DFT results

compound & case & method & remark & result \\
\hline
an extra Cl atom in amorphous Ta4N5 & mean over cells & r2SCAN & not checked against measurements; an unconverged hop may be higher; leaves out a cell with no converged saddle; a learned potential made the glass & zero-point correction to the activation energy of permeation (from Cl2 gas) 0.03 eV \\
added chlorine atom in amorphous MoN & avg. across cells & r2SCAN & not checked against measurements; leaves out a cell with no converged saddle; a learned potential made the glass & zero-point correction to the activation energy of permeation (from Cl2 gas) 0.03 eV \\
added fluorine atom in amorphous TiSi & avg. across cells & r2SCAN & not checked against measurements; a saddle's energy may be too low, if the glass itself settled; a learned potential made the glass & zero-point correction to the activation energy of permeation (from F2 gas) 0.00 eV \\
added fluorine atom in amorphous Ta2N & avg. across cells & r2SCAN & not checked against measurements; a cell of the glass isn't fully settled; a learned potential made the glass & zero-point correction to the activation energy of permeation (from F2 gas) 0.02 eV \\
added fluorine atom in amorphous MoN & avg. across cells & r2SCAN & not checked against measurements; a learned potential made the glass & zero-point correction to the activation energy of permeation (from F2 gas) 0.02 eV \\
added hydrogen atom in amorphous Pd78Cu6Si16 & avg. across cells & r2SCAN & this method missed its lab check on diffusion barriers; a learned potential made the glass & zero-point correction to the activation energy of permeation (from H2 gas) 0.03 eV \\
an extra O atom in amorphous Ta36Si14N50 & mean over cells & r2SCAN & not checked against measurements; one hop may have a higher saddle; the chain of hops may not join up in DFT; a cell of the glass isn't fully settled; leaves out a cell with no converged saddle; a learned potential made the glass & zero-point correction to the activation energy of permeation (from triplet O2 gas) 0.02 eV \\